First-principles data

| Compound | Space group | Theory | Electron band mass [m0] |
|---|---|---|---|
| SrAl₂TiO₆ | R32 | DFT-PBE | 1.33 |